crystal, space group, functional, remark, result
rhombohedral Sc2RhZn16, R3m, r2SCAN, -, Vzz(Rh) 0.70 ×10²¹ V/m²; η of the EFG at Rh 0.00
tetragonal TiRu5Al4, P4/mmm, r2SCAN, -, volume 13.5 Å^3/atom
tetragonal TaCo9Al2, P4/mmm, r2SCAN, -, "unscreened plasma frequency 4.11 eV; root-mean-square Fermi velocity 3.61 ×10⁵ m/s; ρλ 11.7 ×10⁻¹⁶ Ω m²; ωp,min 2.35 eV; plasma frequency along the direction where it is highest 4.75 eV; ρλ product along the best axis 9.17 ×10⁻¹⁶ Ω m²"
La2Ir5Ge4, Fmmm, r2SCAN, -, ΔEf -0.72 eV atom⁻¹
tetragonal BaLa2Cr2O7, I4/mmm, r2SCAN+U, -, shear modulus of elasticity 95.3 GPa; elastic modulus 240 GPa; Poisson's ratio 0.26; mass per unit volume 6.66 g cm⁻³; bulk modulus B 165 GPa; universal elastic anisotropy index 0.04
hexagonal Ca2TaIr3, P6_3/mmc, r2SCAN, -, interband ε2 averaged over 800–2500 nm 31
monoclinic Rb3Mn2Cl8, C2/m, r2SCAN+U+rVV10, -, Vzz(Mn) -4.34 ×10²¹ V/m²; η of the EFG at Mn 0.68; magnitude of the Mn quadrupole coupling constant 34.6 MHz; frequency of the uppermost Mn NQR line 9.65 MHz
WOF4, I4, r2SCAN+rVV10, -, in-plane electron effective mass m*ab 5.6 mₑ; electron mass parallel to the c-axis 15 mₑ
FrBiCdCl6, P312, r2SCAN+rVV10, -, in-plane electron effective mass m*ab 1.2 mₑ; electron mass parallel to the c-axis 3.0 mₑ
tetragonal MgGaCrO4, P4_122, r2SCAN+U, -, shear modulus of elasticity 82.2 GPa; elastic modulus 215 GPa; Poisson's ratio 0.31; mass per unit volume 4.80 g cm⁻³; bulk modulus B 186 GPa; universal elastic anisotropy index 0.65
CsDyMnS3, Cmcm, r2SCAN+rVV10, 4f levels left out, ΔE_hull 0.0 meV/atom; mass per unit volume 4.56 g cm⁻³; μ_net without 4f moments 0.00 μB per formula unit
Ce3ZnAlS7, P63, r2SCAN, -, number of electrons in occupied 5d states per Ce atom 1.7; number of electrons in occupied 4f states per Ce atom 1.2; Ce 4f-band center vs. VBM (occupied states) -0.26 eV; number of electrons in occupied 3d states per Zn atom 9.9; Zn 3d-band center vs. VBM (occupied states) -7.90 eV; number of electrons in occupied 3p states per Al atom 1.6